DFT results

compound  symmetry  method  Re–neighbour distance averaged over the 7 closest atoms [Å]
triclinic ReWMo₂P₄As₄  P1, No. 1  PBEsol  2.518